Task: estimate the DFT code (PBE) result for the HfN gate on 2.6 nm HfO2 with a 0.4 nm SiO2 interfacial layer, 2 N in the oxygen plane and 1 Pt in the plane of contact.
Answer: gate-source threshold voltage -0.443 V, decimal logarithm of the gate-oxide leakage current density -2.23 A/cm², effective workfunction 3.76 eV and separation work 7.19 J m-2

Q: What does VASP (PBE) give for TiN metal gate on 1.8 nm HfO2 over a 0.4 nm SiO2 interfacial layer (3 N incorporated in the O plane, 2 Pt and 2 Ru in the contact plane)?
A: The gate-source threshold voltage is 0.790 V, the decimal logarithm of the gate-oxide leakage current density is -5.87 A/cm², the channel carrier density n_s is 0.0435 10¹²/cm² and the effective workfunction is 4.98 eV.

Q: What does our DFT code (LDA) give for the ZrN-gated HfO2/SiO2 bilayer (1.8 nm/0.7 nm) containing 1 cap-plane Y along with 3 O-plane and 4 contact-plane vacancies?
A: The gate-source threshold voltage is 0.259 V, the decimal logarithm of the gate-oxide leakage current density is -3.71 A/cm², the channel carrier density n_s is 6.70 10¹²/cm², the effective workfunction is 4.46 eV and the separation work is 9.01 J m-2.

Task: estimate the DFT code (PBE) result for the TiC gate on 1.8 nm HfO2 with a 0.7 nm SiO2 interfacial layer, 3 N in the oxygen plane and 4 Hf in the plane of contact.
Answer: gate-source threshold voltage -0.406 V, decimal logarithm of the gate-oxide leakage current density -0.925 A/cm², channel carrier density n_s 18.2 10¹²/cm², effective workfunction 3.80 eV and separation work 7.95 J m-2

Q: What does VASP (PBE) give for MoC on 2.5 nm HfO2 and 0.7 nm SiO2, cap plane with 2 Al?
A: The gate-source threshold voltage is 0.0588 V, the decimal logarithm of the gate-oxide leakage current density is -5.86 A/cm², the channel carrier density n_s is 8.94 10¹²/cm² and the effective workfunction is 4.27 eV.